Computed values

compound, symmetry, theory, result
triclinic C13H13ClN4O7, P-1, r2SCAN+rVV10, d_NN(H–N) 1.02 Å; d_NN(C–H) 1.08 Å; d_NN(C–O) 1.23 Å; d_NN(O–N) 1.23 Å; d_NN(C–N) 1.34 Å; distance between nearest carbon atoms 1.38 Å
Ba3CaPdO6, R-3c, r2SCAN with spin–orbit coupling, SOC-induced valence-band spin splitting 0.00 meV; spin-splitting coefficient α_VB 0.00 eV Å; SOC-induced conduction-band spin splitting 0.00 meV; conduction band spin splitting parameter α_c 0.00 eV Å